First-principles data

Formula	Symmetry	Case	Functional	Remark	Result
monoclinic ZrO₂	P2₁/c	defect pair of N at the O position and Nb at the Zr position, charge +1, spin 1/2, on the O site with 3 Zr at a mean 2.09 Å, about C1 symmetry, nucleus: Nb with 6 O at 1.91 to 2.23 Å and 1 N at 2.02 Å, part of the defect, 2.02 Å from the atom with the most spin	r²SCAN on HSE06 geometries	transition-metal guests' couplings missed their lab check; this charge is never the stable one; in a test radical the isotropic part was over 25% off the all-electron value	isotropic ⁹³Nb hyperfine coupling a -50.3 MHz; axial ⁹³Nb hyperfine coupling b (A∥ = a + 2b) -2.72 MHz
monoclinic HfO2	P21/c	Nb on Hf's site next to S on O's site, charge -1, spin 1, on the O site with 3 Hf at a mean 2.08 Å, about C1 symmetry, nucleus: Nb with 6 O at 2.16 to 2.25 Å and 1 S at 2.34 Å, part of the defect and with the most spin	r²SCAN on HSE06 geometries	transition-metal guests' couplings missed their lab check; much of the isotropic part may be the PAW potential's error; the PAW potential put a test molecule's isotropic part far off; the orbital term is left out, and may be large; in a test radical the isotropic part was over 25% off the all-electron value	isotropic ⁹³Nb hyperfine coupling a -223 MHz